DFT results

## MgCN2 (#62)
HSE06 hybrid DFT results
calculated E_g (direct): 5.72 eV
calculated band gap including spin-orbit coupling: 5.72 eV

## PtSe (#84)
r2SCAN meta-GGA results
calculated E_g (direct): 0.42 eV
calculated band gap including spin-orbit coupling: 0.28 eV

## CaMgTi2O6 (#146)
HSE06 hybrid DFT results
calculated E_g (direct): 5.28 eV
calculated band gap including spin-orbit coupling: 5.26 eV

## K2(NO2)(NO3) (P1)
HSE06 hybrid DFT results
calculated E_g (direct): 4.32 eV
calculated band gap including spin-orbit coupling: 4.30 eV

## CsAuPuSe3 (#63)
HSE06 hybrid DFT results
calculated E_g (direct): 0.90 eV

## GaCrSbO6 (#102)
HSE06 hybrid DFT results
calculated E_g (direct): 2.35 eV
calculated band gap including spin-orbit coupling: 2.18 eV

## C16H21NO2 (#4)
r2SCAN+rVV10 results
calculated E_g (direct): 3.90 eV

## Rb2ZnF6 (Fm-3m)
r2SCAN meta-GGA results
calculated E_g (direct): 1.05 eV

## FeC6N2H4Br2 (#26)
r2SCAN+rVV10 results
calculated E_g (direct): 1.02 eV

## K3La2AcTe6 (#12)
HSE06 hybrid DFT results
calculated E_g (direct): 2.63 eV
calculated band gap including spin-orbit coupling: 2.00 eV
calculated direct gap E_g,dir with spin-orbit coupling included: 2.49 eV

## Li2SrGeTe4 (I-42m)
HSE06 hybrid DFT results
calculated E_g (direct): 0.74 eV
calculated band gap including spin-orbit coupling: 0.74 eV
calculated direct gap E_g,dir with spin-orbit coupling included: 0.74 eV

## Se2S (C2)
GW (G₀W₀@r2SCAN) results
calculated E_g (direct): 2.41 eV
QP renormalization factor Z_VBM: 0.75
quasi-particle pole strength at the conduction band bottom: 0.75
calculated band gap including spin-orbit coupling: 2.24 eV
calculated direct gap E_g,dir with spin-orbit coupling included: 2.37 eV

## TlGa(SeO4)2 (#12)
HSE06 hybrid DFT results
calculated E_g (direct): 4.82 eV
calculated band gap including spin-orbit coupling: 4.52 eV
calculated direct gap E_g,dir with spin-orbit coupling included: 4.79 eV

## C16H10F4I2N6O2 (#2)
r2SCAN+rVV10 results
calculated E_g (direct): 2.77 eV
calculated band gap including spin-orbit coupling: 2.60 eV

## SrZrF6 (Fm-3m)
HSE06 hybrid DFT results
calculated E_g (direct): 9.34 eV
calculated band gap including spin-orbit coupling: 9.30 eV

## PdSe2Br6 (#2)
HSE06 hybrid DFT results
calculated E_g (direct): 2.35 eV
calculated band gap including spin-orbit coupling: 2.23 eV